Simulation summary

AlN(0001) slab with three F adatoms per four first-layer Al atoms, C atom (bonded to 3 H and O) of intact adsorbed MeOH, adsorbed at an areal density of 1.00/nm² by HSE06 ΔSCF on r2SCAN+rVV10 geometries (remark: its lab check passed, but had no case like this; the slab has an unscreened polarization field; the slab's own field lowers the top's lines by roughly 0.55 eV against the substrate's; a bond of the surface opens) -> core-level C 1s binding energy (from the vacuum level of the adsorbate-free surface, calibrated to one measured line) 292.78 eV
V_O near the interfaces of SiO₂ on polar-terminated Al₀.₂₅Ga₀.₇₅N, 1.4 Å into a-SiO₂ from interface 1, where SiO₂ meets the metal-polar (0001) face of Al₀.₂₅Ga₀.₇₅N, neighbours: 1 Ga, 2 Si by TASK (remark: one site in one model; a metastable level in HSE06; includes a wider rearrangement of the stack; not converged with the cell's size; the same calculation in HSE06 missed its lab check) -> transition level above valence band of Al0.25Ga0.75N (0/-1) 3.19 eV